Calculated properties

low-density a-InGaZnO4 model with ρ = 5.53 g·cm⁻³, In atom (bonded to 5 O; to 6 O without the defect; 2.58 Å from the defect) at interstitial H (charge -1; as a hydroxyl; nearest metals Zn at 2.3 Å, In at 2.6 Å, Zn at 2.9 Å, In at 2.9 Å and Ga at 2.9 Å) by DFT-r2SCAN (remark: such values missed their lab check, which had only other elements; a learned potential made the glass; metals trap two of the electrons, and in HSE06 such forms are almost never as stable as charge +1) → C_Q(¹¹⁵In) 141 MHz, asymmetry parameter of the nuclear quadrupole interaction 0.84
amorphous In2O3, In atom (bonded to 6 O at 2.12 to 2.40 Å), defect-free, quenched sample 4 by r²SCAN with semicore states (remark: such values missed their lab check, which had only other elements; a learned potential made the glass) → C_Q(¹¹⁵In) 292 MHz
amorphous In-Zn oxide (In:Zn = 5:1), In atom (bonded to 6 O; 3.99 Å from the defect) at an O vacancy (charge 0; the missing O was bonded to 4 In; nearest metals In at 2.0 Å, In at 2.1 Å, In at 2.3 Å, In at 2.4 Å and In at 3.5 Å) by DFT-r2SCAN (remark: such values missed their lab check, which had only other elements; a learned potential made the glass; it may ionize in a larger cell) → C_Q(¹¹⁵In) -141 MHz, asymmetry parameter of the nuclear quadrupole interaction 0.76
a-In–Ga–Zn–O with cation ratio In:Ga:Zn = 10:1:1, In atom (bonded to 4 O and 1 H; to 5 O without the defect; 1.93 Å from the defect) at an O vacancy holding one H (charge +1; as H on metal; the missing O was bonded to 3 In; nearest metals In at 1.9 Å, In at 2.2 Å, In at 2.8 Å, In at 3.3 Å and In at 3.6 Å) by DFT-r2SCAN (remark: such values missed their lab check, which had only other elements; a learned potential made the glass) → C_Q(¹¹⁵In) 281 MHz, asymmetry parameter of the nuclear quadrupole interaction 0.33
amorphous InGaO_x (In/Ga = 3/1), In atom (bonded to 6 O at 2.13 to 2.34 Å), defect-free, quenched sample 3 by r²SCAN with semicore states (remark: such values missed their lab check, which had only other elements; a learned potential made the glass) → C_Q(¹¹⁵In) 227 MHz
amorphous In-Ga oxide (In:Ga = 1:1), In atom (bonded to 4 O at 2.01 to 2.12 Å), defect-free, quenched sample 4 by DFT-r2SCAN (remark: such values missed their lab check, which had only other elements; a learned potential made the glass) → C_Q(¹¹⁵In) -318 MHz, asymmetry parameter of the nuclear quadrupole interaction 0.86
a-In–Ga–Zn–O with cation ratio In:Ga:Zn = 4:2:3, In atom (bonded to 6 O at 2.03 to 2.33 Å), defect-free, quenched sample 4 by LAK on r²SCAN geometries (remark: such values missed their lab check, which had only other elements; a learned potential made the glass) → C_Q(¹¹⁵In) 271 MHz
amorphous In-Ga-Zn oxide (In:Ga:Zn = 1:3:2), In atom (with a share of the trapped electrons; neighbours O at 2.07, 2.17 and 2.24 Å; nearest metal In at 2.91 Å; 1.82 Å from the defect) at an O vacancy (charge 0; the missing O was bonded to 2 In, 1 Ga and 1 Zn; nearest metals In at 1.8 Å, In at 1.9 Å, Ga at 2.2 Å, Zn at 2.5 Å and Ga at 3.6 Å) by HSE06 on r²SCAN geometries (remark: such values missed their lab check, which had only other elements; a learned potential made the glass; the sign means little, as η is near 1) → C_Q(¹¹⁵In) 298 MHz, asymmetry parameter of the nuclear quadrupole interaction 0.96
amorphous InZnO_x (In/Zn = 1/3), In atom (bonded to 6 O; to 5 O without the defect; 2.47 Å from the defect) at interstitial H (charge -1; as a hydroxyl; nearest metals Zn at 2.4 Å, In at 2.5 Å, Zn at 2.6 Å, In at 2.6 Å and Zn at 2.8 Å) by DFT-r2SCAN (remark: such values missed their lab check, which had only other elements; a learned potential made the glass; metals trap two of the electrons, and in HSE06 such forms are almost never as stable as charge +1; includes a lasting rearrangement of the glass) → C_Q(¹¹⁵In) 132 MHz, asymmetry parameter of the nuclear quadrupole interaction 0.60
amorphous In-Ga-Zn oxide (In:Ga:Zn = 2:1:1), In atom (with a share of the trapped electrons; neighbours O at 2.13, 2.16, 2.17 and 2.39 Å; nearest metal Zn at 2.88 Å; 1.91 Å from the defect) at an O vacancy (charge 0; the missing O was bonded to 2 In and 2 Zn; nearest metals Zn at 1.6 Å, In at 1.9 Å, In at 2.2 Å, Zn at 2.4 Å and In at 3.5 Å) by DFT-r2SCAN (remark: such values missed their lab check, which had only other elements; a learned potential made the glass) → C_Q(¹¹⁵In) 279 MHz, asymmetry parameter of the nuclear quadrupole interaction 0.32
a-In–Ga–Zn–O with cation ratio In:Ga:Zn = 5:1:3, In atom (bonded to 5 O; 3.64 Å from the defect) at an O vacancy holding two H (charge +2; as one H on metal and a hydroxyl; the missing O was bonded to 3 In and 1 Ga; nearest metals Ga at 1.8 Å, In at 2.3 Å, In at 2.3 Å, In at 2.3 Å and In at 3.5 Å) by HSE06 on r²SCAN geometries (remark: such values missed their lab check, which had only other elements; a learned potential made the glass) → C_Q(¹¹⁵In) 149 MHz
a-In–Ga–Zn–O with cation ratio In:Ga:Zn = 3:1:1, In atom (bonded to 5 O at 2.06 to 2.38 Å), defect-free, quenched sample 4 by HSE06 on r²SCAN geometries (remark: such values missed their lab check, which had only other elements; a learned potential made the glass) → C_Q(¹¹⁵In) 165 MHz
amorphous In-Ga-Zn oxide (In:Ga:Zn = 5:1:6), In atom (bonded to 5 O; to 6 O without the defect; 2.49 Å from the defect) at an O vacancy holding one H (charge -1; as H on metal; the missing O was bonded to 2 In and 2 Zn; nearest metals In at 1.6 Å, In at 1.9 Å, In at 2.5 Å, Zn at 2.5 Å and Zn at 2.8 Å) by HSE06 on r²SCAN geometries (remark: such values missed their lab check, which had only other elements; a learned potential made the glass; it may ionize in a larger cell; metals trap two of the electrons, and in HSE06 such forms are almost never as stable as charge +1; includes a lasting rearrangement of the glass; the sign means little, as η is near 1) → C_Q(¹¹⁵In) 140 MHz
amorphous In-Zn oxide (In:Zn = 2:1), In atom (bonded to 5 O; to 6 O without the defect; 3.28 Å from the defect) at interstitial H (charge -1; as H on metal; nearest metals Zn at 1.7 Å, In at 1.8 Å, Zn at 3.0 Å, In at 3.2 Å and In at 3.3 Å) by HSE06 on r²SCAN geometries (remark: such values missed their lab check, which had only other elements; a learned potential made the glass; usually not the lowest form at this charge) → C_Q(¹¹⁵In) -265 MHz
amorphous InGaO_x (In/Ga = 1/5), In atom (bonded to 6 O at 2.10 to 2.32 Å), defect-free, quenched sample 2 by r²SCAN with semicore states (remark: such values missed their lab check, which had only other elements; a learned potential made the glass) → C_Q(¹¹⁵In) 229 MHz
amorphous In-Ga-Zn oxide (In:Ga:Zn = 2:1:3), In atom (bonded to 6 O; 3.40 Å from the defect) at interstitial H (charge -1; as H on metal; nearest metals In at 1.7 Å, Ga at 2.6 Å, Zn at 2.7 Å, Ga at 2.8 Å and Zn at 3.1 Å) by LAK on r²SCAN geometries (remark: such values missed their lab check, which had only other elements; a learned potential made the glass; usually not the lowest form at this charge; includes a lasting rearrangement of the glass) → C_Q(¹¹⁵In) 189 MHz
a-In–Ga–Zn–O with cation ratio In:Ga:Zn = 1:1:4, In atom (bonded to 6 O; 3.86 Å from the defect) at interstitial H (charge -1; as H on metal; nearest metals In at 1.8 Å, Ga at 2.4 Å, Zn at 2.6 Å, Zn at 2.7 Å and Ga at 3.3 Å) by HSE06 on r²SCAN geometries (remark: such values missed their lab check, which had only other elements; a learned potential made the glass; usually not the lowest form at this charge) → C_Q(¹¹⁵In) 95 MHz
a-In–Ga–Zn–O with cation ratio In:Ga:Zn = 1:1:2, In atom (bonded to 5 O at 2.06 to 2.17 Å), defect-free, quenched sample 2 by DFT-r2SCAN (remark: such values missed their lab check, which had only other elements; a learned potential made the glass; the sign means little, as η is near 1) → C_Q(¹¹⁵In) 132 MHz, asymmetry parameter of the nuclear quadrupole interaction 0.92
amorphous InZnO_x (In/Zn = 1/1), In atom (bonded to 6 O at 2.07 to 2.31 Å) (the lower in coupling of 2 such), defect-free, quenched sample 2 by DFT-r2SCAN (remark: such values missed their lab check, which had only other elements; a learned potential made the glass; the sign means little, as η is near 1) → C_Q(¹¹⁵In) -222 MHz, asymmetry parameter of the nuclear quadrupole interaction 0.98
amorphous InGaO_x (In/Ga = 1/2), In atom (bonded to 5 O; 3.72 Å from the defect) at interstitial H (charge +1; as a hydroxyl; nearest metals Ga at 2.3 Å, In at 2.5 Å, Ga at 2.7 Å, Ga at 2.8 Å and In at 3.1 Å) by HSE06 on r²SCAN geometries (remark: such values missed their lab check, which had only other elements; a learned potential made the glass) → C_Q(¹¹⁵In) 372 MHz
a-In–Ga–Zn–O with cation ratio In:Ga:Zn = 4:1:1, In atom (bonded to 6 O and 1 H; to 6 O without the defect; 2.05 Å from the defect) at interstitial H (charge -1; as H on metal; nearest metals In at 1.7 Å, In at 2.1 Å, In at 3.1 Å, Ga at 3.2 Å and Ga at 3.4 Å) by DFT-r2SCAN (remark: such values missed their lab check, which had only other elements; a learned potential made the glass; usually not the lowest form at this charge) → C_Q(¹¹⁵In) -195 MHz, asymmetry parameter of the nuclear quadrupole interaction 0.41
a-In–Ga–Zn–O with cation ratio In:Ga:Zn = 1:2:1, In atom (with a share of the trapped electrons; neighbours O at 2.07, 2.15 and 2.27 Å; nearest metal Ga at 2.70 Å; 2.58 Å from the defect) at interstitial H (charge -1; as a hydroxyl; nearest metals In at 2.6 Å, Ga at 2.6 Å, In at 2.6 Å, Ga at 2.9 Å and Ga at 3.3 Å) by LAK on r²SCAN geometries (remark: such values missed their lab check, which had only other elements; a learned potential made the glass; metals trap two of the electrons, and in HSE06 such forms are almost never as stable as charge +1; includes a lasting rearrangement of the glass) → C_Q(¹¹⁵In) -460 MHz, asymmetry parameter of the nuclear quadrupole interaction 0.47